Calculated properties

Task: estimate the ωB97M-V//ωB97X-D3(BJ) result for the gas-phase dissociative ionization e⁻ + Zn(OH)(Me-amd) → Zn(OH)⁺ + Me-amd + 2 e⁻ (Me-amd: N,N'-dimethylacetamidinato) (remark: not checked against measurements).
Answer: thermodynamic threshold (T = 0 K) 12.28 eV

Task: estimate the ωB97M-V//ωB97X-D3(BJ) result for the process MoFCl2(g) + e⁻ → MoFCl(g) + Cl⁺(g) + 2e⁻ (remark: not checked against measurements).
Answer: thermodynamic threshold (T = 0 K) 17.04 eV

Q: What does ωB97M-V//ωB97X-D3(BJ) give for the gas-phase dissociative ionization e⁻ + IrCp(PH3) → Ir(PH3) + Cp⁺ + 2 e⁻ (remark: not checked against measurements)?
A: The thermodynamic threshold (T = 0 K) is 11.56 eV.

Q: What does r²SCAN-D4//ωB97X-D3(BJ) give for the gas-phase ion-pair formation e⁻ + Al(iBu)Cl2 → AlCl2⁻ + iBu⁺ (rearranged) + e⁻ (remark: not checked against measurements)?
A: The thermodynamic threshold (T = 0 K) is 7.50 eV.

Task: estimate the B2GP-PLYP-D3(BJ)//ωB97X-D3(BJ) result for the gas-phase dissociative electron attachment e⁻ + InH(OMe)2 → In(OMe)2 + H⁻ (remark: not checked against measurements).
Answer: thermodynamic threshold (T = 0 K) 2.26 eV

Task: estimate the ωB97M-V//ωB97X-D3(BJ) result for the CF2⁺ + C2F3 + 2e⁻ fragmentation channel of gas-phase CF2CFCF2 under electron impact (parent molecule: pentafluoroallyl radical) (remark: not checked against measurements).
Answer: thermodynamic threshold (T = 0 K) 14.67 eV

Task: estimate the r²SCAN-D4//ωB97X-D3(BJ) result for the gas-phase dissociative ionization e⁻ + Rh(MeCp)(CO)2 → Rh(CO)2 + MeCp⁺ + 2 e⁻ (remark: not checked against measurements; a ground state's spin is unsure).
Answer: thermodynamic threshold (T = 0 K) 11.52 eV

Task: estimate the B2GP-PLYP-D3(BJ)//ωB97X-D3(BJ) result for the gas-phase dissociative ionization e⁻ + RhCp(N2) → Rh(N2) + Cp⁺ + 2 e⁻ (remark: not checked against measurements; a ground state's spin is unsure).
Answer: thermodynamic threshold (T = 0 K) 11.35 eV

Q: What does r²SCAN-D4//ωB97X-D3(BJ) give for the gas-phase ion-pair formation e⁻ + PH2(SMe) → PH2⁺ + SMe⁻ + e⁻ (remark: not checked against measurements)?
A: The thermodynamic threshold (T = 0 K) is 11.04 eV.

Task: estimate the PBE0-D3(BJ)//ωB97X-D3(BJ) result for the CO⁺ + W(NO) + 2e⁻ fragmentation channel of gas-phase W(CO)(NO) under electron impact (remark: not checked against measurements; a ground state's spin is unsure).
Answer: thermodynamic threshold (T = 0 K) 15.74 eV

Task: estimate the ωB97M-V//ωB97X-D3(BJ) result for the gas-phase dissociative ionization e⁻ + RhMeCl → RhMe + Cl⁺ + 2 e⁻ (remark: not checked against measurements; a ground state's spin is unsure).
Answer: thermodynamic threshold (T = 0 K) 16.33 eV

Q: What does r²SCAN-D4//ωB97X-D3(BJ) give for the gas-phase dissociative electron attachment e⁻ + GeMeEt → GeEt⁻ + CH3 (remark: not checked against measurements)?
A: The thermodynamic threshold (T = 0 K) is 1.51 eV.